Computed values

[r2SCAN+rVV10] interstitial oxygen close to the interface of a-HfO₂ on 1L WS₂, 0.1 Å into the monolayer WS2 from interface 1, bonded to 1 S at charge 0, bonded to 1 H + 1 Hf at charge -2 (remark: one site in one model; shallow levels aren't counted; the defect moves or rebonds away from this site): stable charge with the Fermi level at the VBM of monolayer WS2 = 0.00 e, stable charge with the Fermi level at the CBM of monolayer WS2 = -2 e